DFT results

Calculations on the reaction Al(acac)(CH3)2* → Al(CH3)2* + acac* on Mo(321) (acac: acetylacetonate) with optB88-vdW//rev-vdW-DF2 (remark: this method puts whole depositions too far uphill) yield a reaction energy (each species adsorbed separately) of 0.08 eV.
With r2SCAN+rVV10//rev-vdW-DF2, we obtain for the formation of cyclo[C(CHCH3)CHCHCHCH]* and H* from adsorbed C5H4Et on Ru(10-11) (remark: not checked against measurements) a reaction energy (each species adsorbed separately) of -0.72 eV.
Calculations on MoOCl2(ads) → MoCl2(ads) + O(ads) on Si-terminated tetragonal MoSi2(112) with r2SCAN+rVV10//rev-vdW-DF2 (remark: this method puts whole depositions too far uphill) yield a reaction energy (each species adsorbed separately) of -0.61 eV.
Calculations on the reaction [C2H3O2]* + Ru(EtCp)(NC4H4) → EtCp* + [C2H3O2]Ru(NC4H4) (Ru(EtCp)(NC4H4) = (ethylcyclopentadienyl)(pyrrolyl)ruthenium) at a full inhibitor layer of acetic acid (bound by AcOH + OH* → C2H3O2* + H2O; 0.7 per nm²) on methylated amorphous SiO2 with 2.8 Si-CH3/nm² and 1.4 OH/nm² (model of SiOCH) (supercell area of 1.45 nm²) with optB88-vdW//r2SCAN+rVV10 (remark: not checked against measurements; one patch of a glass that a learned potential made; the slab may have a lower form) yield a reaction energy (from the separated reactants to the separated products) of 2.55 eV.
Calculations on the elementary step Cu(CH3N(CH3)CH2C(CH3)O)(ads) → Cu(ads) + CH3N(CH3)CH2C(CH3)O(ads) on the Cu(111) surface with rev-vdW-DF2 (remark: this method puts whole depositions too far uphill) yield a reaction energy (each species adsorbed separately) of 0.63 eV.